DFT-PBE predicts that Cs6Pd2Pt (P-62m) has a mass density of 5.00 g/cm³, a decomposition energy (negative if stable) of 48 meV/atom and a cohesion energy of 1.88 eV atom⁻¹. DFT-PBE gives fluorite TiO2 (No. 225) a mass density of 4.71 g/cm³, a decomposition energy (negative if stable) of 311 meV/atom and a cohesion energy of 6.59 eV atom⁻¹. When TiO2 (orthorhombic) is measured, the density is 4170 kg/m³ (293 K). When TiO2 (phase not stated) is measured, the cohesive energy is 6.47 eV per atom.